{"formula": "rhombohedral ordered Zr0.25Ti0.75S2", "sg": "R-3m", "xc": "LDA", "remark": "doubtful: the cell and its end members may not have kept one structure", "TiS2–ZrS2 mixing energy (Fd-3m endmembers as reference) [meV per atom]": 10.29}